First-principles data

Within r2SCAN+rVV10, OsSeTe in P213, cubic is found to have a shear modulus of 106 GPa and a Young's modulus of 260 GPa. Within r2SCAN meta-GGA, Ge2N2O in Amm2, orthorhombic is found to have a shear modulus of 49 GPa and a Young's modulus of 129 GPa.